trigonal PbHgS2 (P3m1, no. 156) / PBEsol / cell volume per atom: 29.6 Å³ per atom
Mg2CdZn3O6 (P3m1) / MACE-MPA-0 (machine-learned potential) / VRH shear modulus G: 34.47 GPa / E_VRH: 93.90 GPa / elastic stiffness coefficient c11: 162.8 GPa / elastic stiffness coefficient c12: 91.25 GPa / elastic stiffness coefficient c13: 84.45 GPa / elastic stiffness coefficient c33: 176.1 GPa
orthorhombic Ta2NbN3 (Imm2, no. 44), Imm2 configuration, 42% heteroatomic pairs / PET-OMAD-S (machine-learned potential) / cell volume per atom: 10.6 Å³ per atom
rhombohedral ordered Na0.5Li0.5Ta0.5Nb0.5O3 (R3, no. 146), +1.5% (11-20) biaxial strain / PBE / E_strain: 2.748 meV/atom / mean biaxial stress (tension positive): 2.693 GPa
trigonal AsSbCl3I3 (P3, no. 143) / PBE+D3(BJ) / ρ_calc: 4.106 g/cc / average nearest-neighbor distance ⟨d_NN⟩: 2.594 angstrom / unit cell dimension a: 7.097 angstrom / cell parameter along the c axis: 6.338 angstrom / average of the 6 shortest interatomic distances from the As site: 2.717 angstrom
MgHgIn4S8 (F-43m) / LDA / hole effective mass m_h* harmonically averaged over directions: 1.143 m_0
cubic PbTiO3 / r2SCANh / theoretical E_gap: 2.62 eV
trigonal LiInTe2 (P3m1, no. 156) / PBE (remark: without LO-TO splitting) / highest Γ-point phonon frequency: 352 1/cm
tetragonal ordered Ba0.5Sr0.5MoO3 (P4/mmm, no. 123), -3.6% (001) biaxial strain, out-of-plane dimension fixed / PBEsol / average nearest-neighbor distance ⟨d_NN⟩: 2.096 angstrom / shortest Mo–neighbor distance in the first coordination shell: 1.923 angstrom / d_max from Mo to its first coordination shell: 2.021 angstrom
tetragonal MgScS2I (I-4m2, no. 119) / PBE / theoretical E_gap: 1.93 eV
B1 PbTe / r2SCAN+rVV10 / bulk modulus: 45 GPa [lab value: bulk modulus = 38.9 GPa (6-coordinated)]
cubic ordered Mg0.75Zn0.25S (Pm-3m, no. 221), -2.25% (001) biaxial strain / PBEsol / cell volume per atom: 16.4 Å³ per atom